Calculated properties

- a-SiO$_2$ with 4.1 F/nm², ligand transfer F* + In(CH3)3 → CH3* + InF(CH3)2, which hands CH3 to a top Si atom (originally bonded to 3 O and 1 F), surface unit cell of 1.45 nm²: HSE06-D3(BJ)//r2SCAN+rVV10 (remark: r2SCAN+rVV10 missed its lab check on barriers; one patch of a glass that a learned potential made; the surface is metastable, as it has a lower form) ΔE‡ relative to the adsorbed state 1.43 eV, energy of the transition state relative to the isolated reactants 0.69 eV, E$_{TS}$ − E$_{products}$(ads) 1.27 eV, effective activation energy E$_a$,eff (largest uphill climb from any state to a later one, desorption included) 1.43 eV
- monoclinic HfO$_2$ (space group P2$_1$/c), O-site C next to Hf-site Zr ($\mathrm{C_{O}}$–$\mathrm{Zr_{Hf}}$), defect charge +3, S = 1/2, O position (3 × Hf, d$_{avg}$ = 2.08 Å), ~C1 point symmetry: PBEsol on HSE06 geometries net spin magnetization summed over all C sites 0.49 electrons, net spin magnetization summed over all Hf sites 0.17 electrons, net spin magnetization summed over all O sites 0.33 electrons, net spin magnetization summed over all Zr sites 0.01 electrons